Computed values

With GGA-PBEsol, we obtain for Ru diffusion along the fcc Rh Σ3[11̄0](111) STGB (remark: the same calculation in r2SCAN missed its lab check) a Q ∥ [11̄0] (incl. any defect formation) of 3.92 eV and a Q ∥ [112̄] (incl. any defect formation) of 3.92 eV.
Calculations on Ti diffusion along the fcc-Ir (001) Σ5 twist grain boundary with r2SCAN meta-GGA (remark: this method missed its lab check) yield a Q ∥ [310] (incl. any defect formation) of 2.76 eV, a Q ∥ [1̄30] (incl. any defect formation) of 2.78 eV, an activation energy in the easiest direction minus the bulk value of -1.67 eV and an Ea,gb(min) − Ea,bulk + ΔE_seg of -1.86 eV.
With GGA-PBEsol, we obtain for C diffusion along the coincidence interface of Cu(111) with Ti-terminated TiN(111) (matched at 4:3 surface cells, rotated by 30°, TiN strained by -2.4% and -2.4%) (remark: the same calculation in r2SCAN missed its lab check; an idealized interface) a Q ∥ [1̄01] (incl. any defect formation) of 0.88 eV, a Q ∥ [12̄1] (incl. any defect formation) of 0.88 eV, an activation energy in the easiest direction minus the bulk value of -0.32 eV and an Ea,gb(min) − Ea,bulk + ΔE_seg of -2.51 eV.
With RPBE, we obtain for F diffusion in bulk hcp Ru (remark: the same calculation in r2SCAN missed its lab check) a sum of migration energy and any defect formation energy of 1.95 eV.
Calculations on H diffusion along the Σ9 (114)[11̄0] symmetric tilt grain boundary in bcc W with r2SCAN meta-GGA (remark: this method missed its lab check) yield a Q ∥ [11̄0] (incl. any defect formation) of 0.24 eV, a Q ∥ [221̄] (incl. any defect formation) of 1.12 eV, an activation energy in the easiest direction minus the bulk value of 0.02 eV and an Ea,gb(min) − Ea,bulk + ΔE_seg of -1.05 eV.
Calculations on Ag diffusion along the Σ5 (001) twist grain boundary in fcc Cu with RPBE (remark: the same calculation in r2SCAN missed its lab check) yield a Q ∥ [310] (incl. any defect formation) of 0.79 eV, a Q ∥ [1̄30] (incl. any defect formation) of 0.89 eV, an activation energy in the easiest direction minus the bulk value of -0.76 eV and an Ea,gb(min) − Ea,bulk + ΔE_seg of -1.20 eV.